Simulation summary

Compound & Case & Theory & Result \\
\hline
reactant complex of the gas-phase ligand exchange WOCl4 + Al(N(CH3)2)3 → WO(N(CH3)2)Cl3 + Al(N(CH3)2)2Cl & S = 0 & ωB97X-D3(BJ) & distance between the W and Cl atoms whose bond is broken in the reaction 2.28 Å; Mayer bond order of the reaction's scissile W–Cl bond 1.19; distance between the Al and N atoms whose bond is broken in the reaction 1.95 Å; Mayer bond order of the reaction's scissile Al–N bond 0.59; W–N distance (bond formed in the reaction) 2.23 Å; MBO of the W–N bond that forms in the reaction 0.63 \\
saddle point for the gas-phase WCl$_{6}$ + H → WCl$_{5}$ + HCl abstraction reaction & doublet reaction channel & ωB97X-D3(BJ) & length of the W-Cl bond being cleaved 2.28 Å; Mayer bond order for the W-Cl bond being cleaved 1.13; r_H–Cl (forming bond) 2.39 Å; BO_Mayer(H–Cl) of the forming bond 0.05 \\